Simulation summary

Cu2ZnPbO4 (space group C2/m) / DFT (PBEsol) / elastic-constant Debye temperature T$_{D}$ 293.7 K
BaSb$_{2}$B$_{2}$O$_{7}$ (space group No. 155) / DFT (PBEsol) / elastic-constant Debye temperature T$_{D}$ 309.0 K
Cd$_{2}$Be$_{2}$S$_{3}$Se (space group No. 25) / DFT (PBEsol) / elastic-constant Debye temperature T$_{D}$ 324.8 K
Ba$_{2}$CaSe$_{3}$ (space group No. 164) / DFT-LDA / elastic-constant Debye temperature T$_{D}$ 246.5 K
CsScS$_{2}$ (space group No. 166) / DFT (PBEsol) / elastic-constant Debye temperature T$_{D}$ 315.3 K
Cs$_{3}$Br$_{2}$I (space group No. 164) / DFT (PBEsol) / elastic-constant Debye temperature T$_{D}$ 106.2 K
Ga$_{3}$AlSbAs$_{3}$ (space group No. 38) / GFN1-xTB (tight binding) / elastic-constant Debye temperature T$_{D}$ 263.9 K
La$_{2}$Zn$_{2}$AsSbO$_{2}$ (space group No. 99) / GAM / elastic-constant Debye temperature T$_{D}$ 250.2 K
KRb2TeF (space group P4/mmm) / DFT (PBEsol) / elastic-constant Debye temperature T$_{D}$ 196.5 K
Sr$_{2}$CaMgO$_{4}$ (space group No. 65) / rigid-ion Morse (force field) / elastic-constant Debye temperature T$_{D}$ 442.1 K
Mg$_{4}$CdSe$_{5}$ (space group No. 160) / DFT (PBEsol) / elastic-constant Debye temperature T$_{D}$ 224.2 K
AgLiCdSiS4 (space group I-4) / HSE06 hybrid DFT / elastic-constant Debye temperature T$_{D}$ 282.0 K
LuZn3InO6 (space group R3m) / DFT (PBEsol) / elastic-constant Debye temperature T$_{D}$ 366.7 K
In$_{6}$SbAs$_{5}$ (space group No. 8) / PET-MAD-S 1.6 (machine-learned potential) / elastic-constant Debye temperature T$_{D}$ 221.8 K
In$_{4}$PAs$_{2}$Sb (space group No. 25) / PET-MAD-S 1.6 (machine-learned potential) / elastic-constant Debye temperature T$_{D}$ 230.5 K
Hf2GaC (space group R3m) / PET-OMAD-S (machine-learned potential) / elastic-constant Debye temperature T$_{D}$ 351.9 K
Ti2VMoN2 (space group Imm2) / DFT (PBEsol) / elastic-constant Debye temperature T$_{D}$ 576.0 K
Sc$_{2}$RhNi (space group No. 123) / DFT (PBEsol) / elastic-constant Debye temperature T$_{D}$ 372.4 K
MgZrCuAg (space group No. 216) / DFT (PBEsol) / elastic-constant Debye temperature T$_{D}$ 319.0 K
Rb$_{2}$AuBr$_{3}$Cl (space group No. 38) / DFT (PBEsol) / elastic-constant Debye temperature T$_{D}$ 122.6 K
V$_{5}$Ni (space group No. 65) / HSE06 hybrid DFT / elastic-constant Debye temperature T$_{D}$ 436.0 K
Sc$_{3}$Se$_{2}$Te$_{2}$ (space group No. 12) / HSE06 hybrid DFT / elastic-constant Debye temperature T$_{D}$ 289.1 K
La$_{2}$Hf$_{2}$O$_{5}$Se$_{2}$ (space group No. 139) / DFT (PBEsol) / elastic-constant Debye temperature T$_{D}$ 344.7 K
Cd$_{2}$GeTe$_{4}$ (space group No. 82) / DFT (PBEsol) / elastic-constant Debye temperature T$_{D}$ 169.3 K